HfOF2 in amorphous form, reaction HfCl* + 3 F* → Hf vacancy + HfF3Cl(g) at a top Hf atom (originally bonded to 6 F), 1.39 nm^2 surface supercell by HSE06-D3(BJ)//r²SCAN+rVV10 (remark: not checked against measurements; one site of one small amorphous model) -> E_des of the etch product 2.50 eV
clean (0001) facet of Ru, reaction [C5H6O2]H* + Ru(EtCp)2 → [C5H6O2]Ru(EtCp)* + EtCpH (Ru(EtCp)2 = bis(ethylcyclopentadienyl)ruthenium) at a full inhibitor layer of acetylacetone (enol) (bound by Hacac → C5H7O2* + ½ H2; 2.5 per nm²), less one molecule per cell,, surface cell area 1.57 nm², p = 10 Pa by transition-state theory on optB88-vdW//r²SCAN+rVV10 (remark: not checked against measurements; no saddle was found; the products lie above the transition state; with estimated vibrations) -> common logarithm of the net per-site reaction rate in s⁻¹ at 150 °C, competition from other reactions ignored 1.7, common logarithm of the net per-site reaction rate in s⁻¹ at 250 °C, competition from other reactions ignored 1.2, common logarithm of the net per-site reaction rate in s⁻¹ at 350 °C, competition from other reactions ignored 0.8
amorphous Al2O3 with 7.2 OH groups/nm², N atom (bonded to 2 C and Al; one of 2 alike) of intact adsorbed Al(NMe2)3, at a coverage of 0.90/nm² by r²SCAN ΔSCF on r²SCAN+rVV10 geometries (remark: its lab check passed, but had no case like this; one small patch, and a learned potential made the glass; the surface is metastable, as it has a lower form; at best metastable, as a reacted form is lower; a bond of the surface opens) -> binding energy E_b of the nitrogen 1s level with respect to the vacuum level of the surface without adsorbates (calibrated to one measured line) 402.70 eV
the reaction Ta(NH2)F4* → Ta(HF)(NH)F3* on N-terminated ε-TaN(10-11) by harmonic transition-state theory on optB88-vdW//rev-vdW-DF2 (remark: the same calculation in rev-vdW-DF2 missed its lab check on barriers) -> log10 of the forward rate constant in s⁻¹ at 200 °C -2.9, log10 of the forward rate constant in s⁻¹ at 300 °C 0.0, log10 of the forward rate constant in s⁻¹ at 400 °C 2.1, log₁₀ of the backward rate constant k_b (s⁻¹) at 300 °C 6.3
fluorinated wurtzite ZnO(0001), with 5.6 bridging F per nm², after replacing 3.7 O per nm² by 2 F each, reaction O(surface) + 2 HF(g) → 2 F(surface) + H2O(g), 1.08 nm² cell by rev-vdW-DF2//r²SCAN+rVV10 (remark: not checked against measurements; the polar slab has an unscreened field) -> average reaction energy from zero to this coverage -1.45 eV, mean reaction energy between 2.8 nm⁻² and this coverage -1.34 eV
interstitial fluorine in amorphous indium gallium zinc oxide (In:Ga:Zn = 2:1:2), fluoride site at q = -1, bond lengths F–Zn 1.95 Å and F–In 2.09 Å, E_F at the CBM, referenced to ½F2 by r2SCAN meta-GGA (remark: a learned potential made the glass; not checked against measurements; one site in one model) -> defect formation energy, q = -1 -2.51 eV
gaseous IrH2(OH)(CO)3 by ωB97X-D3(BJ) -> dipole moment 2.28 D
gas-phase dissociative electron attachment e⁻ + Cu(OH)(dmap) → Cu(dmap) + OH⁻, dmap: 1-dimethylamino-2-propoxo by PBE0-D3(BJ)//ωB97X-D3(BJ) (remark: not checked against measurements) -> 0 K thermochemical threshold energy 1.80 eV